DFT results

Within r2SCAN+rVV10, an adatom of Ge on free-standing monolayer 2H-WS2 (remark: not checked against measurements) is found to have a formation energy when neutral (from diamond-structure Ge) of 2.89 eV.

substitutional V on the W site in freestanding monolayer 2H-WSe₂ was studied in rev-vdW-DF2 (remark: not checked against measurements), where its neutral formation energy with elemental references body-centred cubic vanadium and tungsten equals -0.22 eV.

free-standing monolayer 2H-MoTe₂ with O replacing Te next to a vacancy of Te in the opposite Te plane was studied in r2SCAN+rVV10 (remark: a lower bound, as the guest's own compounds aren't counted; not checked against measurements), where its defect formation energy in the neutral charge state, Mo-rich limit, O₂ gas as the O reservoir equals -0.46 eV and its defect formation energy in the neutral charge state, Te-rich limit, O₂ gas as the O reservoir equals 0.20 eV.

Within r2SCAN+rVV10, an adatom of Mo on free-standing monolayer MoS2 (2H) under 2% biaxial compression (remark: the same atoms are lower as another defect; not checked against measurements) is found to have a formation energy for charge state q = 0, with μ_Mo from body-centered cubic Mo of 4.91 eV, a formation energy at q = 0 under molybdenum-rich conditions of 4.91 eV and a formation energy at q = 0 under sulfur-rich conditions of 7.64 eV.

Br substitutional at the S site of freestanding single-layer 1T-HfS₂ was studied in HSE (remark: depends on the cell's size; a lower bound, as the guest's own compounds aren't counted; not checked against measurements), where its defect formation energy in the neutral charge state, Hf-rich limit, elemental solid Br reference equals -2.05 eV and its defect formation energy in the neutral charge state, S-rich limit, elemental solid Br reference equals 0.61 eV.

C on Se's site in free-standing monolayer SnSe (puckered) was studied in HSE (remark: a lower bound, as the guest's own compounds aren't counted; not checked against measurements), where its formation energy in the neutral charge state in the Sn-rich limit, with C referenced to graphite equals 3.89 eV and its formation energy in the neutral charge state in the Se-rich limit, with C referenced to graphite equals 4.68 eV.

Within rev-vdW-DF2, OH_Se defect in free-standing single-layer 2H-MoSe₂ (remark: not checked against measurements) is found to have a formation energy when neutral (from O2 gas, H2 gas and solid Se) of -0.62 eV.

Within r2SCAN+rVV10, substitutional defect Mg_Ga in an unsupported GaS sheet one monolayer thick (remark: a lower bound, as the guest's own compounds aren't counted; not checked against measurements) is found to have a formation energy of the neutral defect (Ga-rich, Mg from hcp Mg) of 0.16 eV and a formation energy of the neutral defect (S-rich, Mg from hcp Mg) of -1.31 eV.

Within rev-vdW-DF2, (O₂)_Se defect in isolated 1L 1T-ZrSe₂ (remark: depends on the cell's size; the same atoms are lower as another defect; a lower bound, as the guest's own compounds aren't counted; not checked against measurements) is found to have a defect formation energy in the neutral charge state, Zr-rich limit, O₂ gas as the O reservoir of -6.76 eV and a defect formation energy in the neutral charge state, Se-rich limit, O₂ gas as the O reservoir of -4.82 eV.

Within r2SCAN+rVV10, substitutional defect P_Se in an unsupported InSe sheet one monolayer thick (remark: a lower bound, as the guest's own compounds aren't counted; not checked against measurements) is found to have a zero-charge formation energy under indium-rich conditions, with phosphorus from black phosphorus of 0.81 eV and a zero-charge formation energy under selenium-rich conditions, with phosphorus from black phosphorus of 2.01 eV.

Within HSE, Si substitutional at the Sn site of freestanding single-layer 1T-SnSe₂ (remark: a lower bound, as the guest's own compounds aren't counted; not checked against measurements) is found to have an E_f (q = 0, Sn-rich, μ_Si = μ(diamond-structure Si)) of 0.35 eV and an E_f (q = 0, Se-rich, μ_Si = μ(diamond-structure Si)) of -0.87 eV.